First-principles data

Ni3Cu3Sn2 [Pm] / DFT-PBEsol / volume 13.0 Å³/atom
LiSbS2 [P4/mmm] / DFT-PBE / volume 20.6 Å³/atom
Zr6CoGa2 [P-62m] / DFT-PBE / volume 19.9 Å³/atom
TlYGe2N4 [I-4] / DFT-PBEsol / volume 14.2 Å³/atom